Simulation summary

Within r2SCAN, La2AgZn5 (Cmcm) is found to have an imaginary part of the interband dielectric function at 3 eV of 8.7 and an imaginary part of the interband dielectric function at 5 eV of 6.5.
Ca4TlPbN2 (Amm2) was studied in r2SCAN, where its imaginary part of the interband dielectric function at 0.5 eV equals 20, its imaginary part of the interband dielectric function at 0.75 eV equals 6.6, its imaginary part of the interband dielectric function at 1 eV equals 5.1, its imaginary part of the interband dielectric function at 1.25 eV equals 6.2, its imaginary part of the interband dielectric function at 1.5 eV equals 6.0 and its imaginary part of the interband dielectric function at 2 eV equals 10.
InS₄Sc₂ (Fd3̄m) was studied in r2SCAN, where its imaginary part of the interband dielectric function at 0.5 eV equals 2.6, its imaginary part of the interband dielectric function at 0.75 eV equals 6.4, its imaginary part of the interband dielectric function at 1 eV equals 7.1, its imaginary part of the interband dielectric function at 1.25 eV equals 2.7, its imaginary part of the interband dielectric function at 1.5 eV equals 1.9 and its imaginary part of the interband dielectric function at 2 eV equals 1.8.
Within r2SCAN, Ca₃GaZn₂ (P4/mmm) is found to have an imaginary part of the interband dielectric function at 3 eV of 6.1 and an imaginary part of the interband dielectric function at 5 eV of 4.6.
Within r2SCAN, Pt5Ge (C2/m) is found to have an imaginary part of the interband dielectric function at 3 eV of 12 and an imaginary part of the interband dielectric function at 5 eV of 7.9.
BaNi3Ge2 (C2/m) was studied in r2SCAN, where its imaginary part of the interband dielectric function at 3 eV equals 7.9 and its imaginary part of the interband dielectric function at 5 eV equals 6.4.
La2Mg15Ag2 (R-3m) was studied in r2SCAN, where its imaginary part of the interband dielectric function at 3 eV equals 12 and its imaginary part of the interband dielectric function at 5 eV equals 2.2.
Within r2SCAN, Mg₃PtSr (P2₁/m) is found to have an imaginary part of the interband dielectric function at 0.5 eV of 103, an imaginary part of the interband dielectric function at 0.75 eV of 60, an imaginary part of the interband dielectric function at 1 eV of 36, an imaginary part of the interband dielectric function at 1.25 eV of 24, an imaginary part of the interband dielectric function at 1.5 eV of 16 and an imaginary part of the interband dielectric function at 2 eV of 11.
Within r2SCAN, Sc5RhAl4 (P4/mmm) is found to have an imaginary part of the interband dielectric function at 3 eV of 13 and an imaginary part of the interband dielectric function at 5 eV of 7.1.
Within r2SCAN, BRe₄Zr₉ (P6₃/mmc) is found to have an imaginary part of the interband dielectric function at 0.5 eV of 64, an imaginary part of the interband dielectric function at 0.75 eV of 57, an imaginary part of the interband dielectric function at 1 eV of 47, an imaginary part of the interband dielectric function at 1.25 eV of 36, an imaginary part of the interband dielectric function at 1.5 eV of 29 and an imaginary part of the interband dielectric function at 2 eV of 28.
Ca₄NPt₂ (I4/mmm) was studied in r2SCAN, where its imaginary part of the interband dielectric function at 3 eV equals 7.9 and its imaginary part of the interband dielectric function at 5 eV equals 4.0.
Within r2SCAN, BMgNi₂Rh (P4/mmm) is found to have an imaginary part of the interband dielectric function at 0.5 eV of 36, an imaginary part of the interband dielectric function at 0.75 eV of 45, an imaginary part of the interband dielectric function at 1 eV of 52, an imaginary part of the interband dielectric function at 1.25 eV of 49, an imaginary part of the interband dielectric function at 1.5 eV of 43 and an imaginary part of the interband dielectric function at 2 eV of 19.